Computed values

Calculations on a free-standing 1.24 nm thick (111) film of TiSi2 (space group Fddd) (with a the shortest axis and c the longest, 20 atomic layers, both faces Si-terminated and cut 0.28 Å above the next Si layer, with 4.4 F atoms/nm² adsorbed in an ordered layer on the top face, 300 K, current along [1-10]) with PBEsol on rescaled r²SCAN geometries (remark: not checked against measurements; for the clean film: partly reconstructed from the ideal cut) yield a ballistic conductance relative to the clean film along the same crystal direction of 0.915.

Calculations on a freestanding 1.12 nm (101) film of CuAl2 (space group No. 140) (18 atomic layers thick, terminated on each side by Al 0.34 Å above the next Cu plane before relaxation, ordered top-side O adsorption at 4.3×10¹⁴ atoms/cm², [1-1-1] transport at 300 K) with PBEsol on rescaled r²SCAN geometries (remark: not checked against measurements; for the clean film: partly reconstructed from the ideal cut) yield a ballistic conductance relative to the clean film along the same crystal direction of 0.844.

With PBEsol + non-self-consistent spin-orbit coupling on rescaled r²SCAN geometries, we obtain for a freestanding 1.14 nm (001) film of TaP (space group No. 109) (asymmetric slab of 8 atomic layers, ordered H adlayer (9 atoms/nm²) on the Ta-terminated top surface, 300 K, transport along the higher-conductivity in-plane <100> direction) (remark: not checked against measurements; for the clean film: functionals differ widely on its moments) a ballistic conductance relative to the clean film along the same crystal direction of 0.698.

With RPBE on rescaled r²SCAN geometries, we obtain for a freestanding 1.3 nm (0001) film of TaN (space group No. 187) (9 atomic layers thick, Ta-terminated top and bottom, top side covered with 6.7 ordered F adatoms per nm², current in the [11-20] direction at 300 K) (remark: not checked against measurements; a slightly lower magnetic state may exist; for the clean film: functionals differ widely on its moments) a ballistic conductance relative to the clean film along the same crystal direction of 0.601.